Calculated properties

compound & system & functional & average length of the Mo–O bonds [Å] & average length of the Mo–N bonds [Å] & shortest intermolecular carbon–hydrogen contact distance [Å] & shortest intermolecular nitrogen–hydrogen contact distance [Å] & min. intermol. H-H dist. [Å] \\
\hline
solid Mo(C11H19N2)2(NtBu)O (C11H19N2 has SMILES CC(C)(C)c1cc(C(C)(C)C)[n-]n1) & crystalline molecular solid, P1̄ symmetry, primitive-cell Z = 2 & rev-vdW-DF2 & 1.720 & 2.109 & 2.65 & 2.55 & 2.17 \\